DFT results

Within vdW-DF2, AlFe₂Ga₈In (space group I4/m) (remark: doubtful: the cell and its end members may not have kept one structure) is found to have an enthalpy of mixing ΔH_mix from the I4/mcm end members FeGa₄Al and FeGa₄In of 1.484 meV per atom.